At the r²SCAN level, a Zn atom (bonded to 4 O; 3.92 Å from the defect) at an O vacancy holding two H (charge +2; as one H on metal and a hydroxyl; the missing O was bonded to 2 Ga and 1 Zn; nearest metals Ga at 1.8 Å, Ga at 1.9 Å, Zn at 2.6 Å, Zn at 3.2 Å and Ga at 3.4 Å) in amorphous phase of In-Ga-Zn-O with 1:3:6 cation stoichiometry (remark: not checked against measurements; a learned potential made the glass; without the cell's charged background, about 0.2 eV higher per unit of positive charge; with the core hole its sign may differ) shows an initial-state ΔBE(Zn 1s) vs. the Zn mean in the defect-free film of -0.30 eV and an initial-state chemical shift of the Zn 1s XPS binding energy from the same atom's defect-free value of 0.00 eV.